First-principles data

Calculations on AlRu in Pm-3m (in compression along [111], other stresses relaxed) with DFT-r2SCAN (remark: not checked against measurements; approximate; only a few wavevectors were tested) yield a true stress at the onset of the first instability (soft phonon mode) of 64.4 GPa and a critical engineering compressive strain εc for the first lattice instability of 11.2 %.

With DFT-r2SCAN, we obtain for Nb in Im-3m (in tension along [110], other stresses relaxed) (remark: not checked against measurements; approximate; only a few wavevectors were tested) a true stress at the onset of the first instability (elastic) of 12.7 GPa and a relative elongation ΔL/L0 at the first loss of stability of 13.0 %.

Calculations on Cu in Fm-3m (in tension along [100], other stresses relaxed) with DFT-r2SCAN (remark: not checked against measurements; approximate; only a few wavevectors were tested) yield a true stress at the onset of the first instability (elastic) of 9.78 GPa and a relative elongation ΔL/L0 at the first loss of stability of 9.3 %.

Calculations on NbLiO3 in R3c (LiNbO3-type structure, in biaxial tension in (0001), equal strains in the plane, free along its normal) with DFT-r2SCAN (remark: not checked against measurements; approximate; only a few wavevectors were tested) yield a true stress at the onset of the first instability (elastic) of 9.30 GPa and a nominal biaxial strain at the first lattice instability of 5.5 %.

Calculations on CoSi2 in Fm-3m (fluorite-type structure, in compression along [100], other stresses relaxed) with DFT-r2SCAN (remark: not checked against measurements; approximate; only a few wavevectors were tested) yield a true stress at the onset of the first instability (elastic) of 35.1 GPa and a critical engineering compressive strain εc for the first lattice instability of 12.2 %.

Calculations on TiN in Fm-3m (in shear on (110) along [001], other stresses relaxed) with DFT-r2SCAN (remark: not checked against measurements; approximate; only a few wavevectors were tested) yield a true stress at the onset of the first instability (soft phonon mode) of 52.8 GPa and an engineering shear strain at the onset of instability of 28.9 %.

With DFT-r2SCAN, we obtain for Ir in Fm-3m (in shear on (001) along [100], other stresses relaxed) (remark: not checked against measurements; approximate; only a few wavevectors were tested) a true stress at the onset of the first instability (soft phonon mode) of 25.7 GPa and an engineering shear strain at the onset of instability of 11.6 %.

Calculations on Pt in Fm-3m (in shear on (110) along [001], other stresses relaxed) with DFT-r2SCAN (remark: not checked against measurements; a lower, probably false magnetic state was set aside; approximate; only a few wavevectors were tested) yield a true stress at the onset of the first instability (elastic) of 2.63 GPa and an engineering shear strain at the onset of instability of 5.4 %.

With DFT-r2SCAN, we obtain for WSi2 in I4/mmm (C11b structure, under a constant hydrostatic pressure of 8 GPa, in tension along [100], other stresses relaxed, stress and strain counted from the hydrostatic state) (remark: not checked against measurements; approximate; only a few wavevectors were tested) a true stress at the onset of the first instability (soft phonon mode) of 42.1 GPa and a relative elongation ΔL/L0 at the first loss of stability of 13.6 %.

With DFT-r2SCAN, we obtain for Al2Pt in Fm-3m (fluorite-type structure, in tension along [111], other stresses relaxed) (remark: not checked against measurements; approximate; only a few wavevectors were tested) a true stress at the onset of the first instability (soft phonon mode) of 14.1 GPa and a relative elongation ΔL/L0 at the first loss of stability of 15.4 %.

With DFT-r2SCAN, we obtain for W in Im-3m (in uniaxial strain normal to (100), lateral lattice held) (remark: not checked against measurements; approximate; only a few wavevectors were tested) a true stress at the onset of the first instability (soft phonon mode) of 51.1 GPa and a relative elongation ΔL/L0 at the first loss of stability of 17.9 %.

With DFT-r2SCAN, we obtain for ZnO in P63mc (wurtzite structure, in shear on (10-10) along [0001], other stresses relaxed) (remark: not checked against measurements; approximate; only a few wavevectors were tested) a true stress at the onset of the first instability (elastic) of 11.0 GPa and an engineering shear strain at the onset of instability of 29.9 %.

Calculations on AlNi in Pm-3m (in tension along [111], other stresses relaxed) with DFT-r2SCAN (remark: not checked against measurements; approximate; only a few wavevectors were tested) yield a true stress at the onset of the first instability (soft phonon mode) of 22.9 GPa and a relative elongation ΔL/L0 at the first loss of stability of 12.6 %.

Calculations on MgO in Fm-3m (in shear on (110) along [001], other stresses relaxed) with DFT-r2SCAN (remark: not checked against measurements; approximate; only a few wavevectors were tested) yield a true stress at the onset of the first instability (elastic) of 44.2 GPa and an engineering shear strain at the onset of instability of 31.0 %.

With DFT-r2SCAN, we obtain for Al in Fm-3m (in tension along [100], other stresses relaxed) (remark: not checked against measurements; approximate; only a few wavevectors were tested) a true stress at the onset of the first instability (soft phonon mode) of 12.3 GPa and a relative elongation ΔL/L0 at the first loss of stability of 17.6 %.

Calculations on HfO2 in P21/c (baddeleyite structure, axes a < b < c, β = 100°, in compression along [001], other stresses relaxed) with DFT-r2SCAN (remark: not checked against measurements; approximate; only a few wavevectors were tested) yield a true stress at the onset of the first instability (soft phonon mode) of 43.7 GPa and a critical engineering compressive strain εc for the first lattice instability of 19.0 %.